First-principles data

GaSe (space group P21/c) / vdW-DF-cx / calculated density 5.49 g/cm3 / signed distance to the hull of all other phases (positive above) 86 meV/atom; vs measured: GaSe (hexagonal): density = 5.03 g/cm³ (300 K)
Zr2As2Te (space group Immm) / r2SCAN+rVV10 / calculated density 6.83 g/cm3 / signed distance to the hull of all other phases (positive above) 139 meV/atom / cohesive energy 5.14 eV atom⁻¹ / DOS at E_F 0.41 per eV per atom
Mo2PdCu (space group P4/nmm) / r²SCAN / atomic volume 14.6 Å3/atom
Ti3VFe2C (space group Fd-3m) / r²SCAN / G-modulus 94 GPa / Young's modulus of elasticity 234 GPa
CsRuClO6 (space group P-1) / r²SCAN / calculated density 3.11 g/cm3 / signed distance to the hull of all other phases (positive above) 79 meV/atom / cohesive energy 3.65 eV atom⁻¹
W7Ge3 (space group P4/mmm) / r²SCAN / calculated density 16.18 g/cm3 / signed distance to the hull of all other phases (positive above) 83 meV/atom / cohesive energy 6.66 eV atom⁻¹ / DOS at E_F 0.33 per eV per atom
HfWRu (space group F-43m) / r²SCAN / atomic volume 19.4 Å3/atom
Li15PdTe8 (space group P4_2/mcm) / r²SCAN / G-modulus 16 GPa / Young's modulus of elasticity 40 GPa
Fe2B3 (space group Cmcm) / r²SCAN / magnetic moment 0.00 μB per atom
Cu3VO4 (space group I-42m) / derived from VASP (r2SCAN) and from the RPA on formation and cohesion (on r2SCAN's orbitals) / formation energy difference (RPA − DFT) 0.08 eV atom⁻¹
Pt2CoGa (space group I4/mmm) / r²SCAN / magnetic moment 0.55 μB per atom
CoZn2In (space group Cmcm) / r²SCAN / magnetic moment 0.00 μB per atom
FeTa3N6 (space group Pcca) / r²SCAN / calculated density 9.93 g/cm3 / signed distance to the hull of all other phases (positive above) 116 meV/atom / cohesive energy 6.66 eV atom⁻¹
Ba5Ti8ReO23 (space group P1) / r2SCAN+U / E(trial's own order) − E(lowest order found, collinear or not) 12.3 meV per magnetic atom / noncollinear stabilization energy with the crystal structure held fixed 10.3 meV per magnetic atom / relative spin angle θ for the closest neighbors that are not collinear 120 deg / E(lowest collinear) − E(noncollinear) 10.3 meV per magnetic atom / stabilisation energy of non-coplanar magnetic order with respect to the lowest-energy planar or collinear order 0.0 meV per magnetic atom / energy of the FM state above the lowest magnetic order (collinear or noncollinear) 140 meV per magnetic atom
In2CrO5 (space group Pnma) / r2SCAN+U / calculated density 6.52 g/cm3 / signed distance to the hull of all other phases (positive above) 40 meV/atom
SrCuN (space group P42/mmc), (101) surface / r²SCAN / workfunction 2.89 eV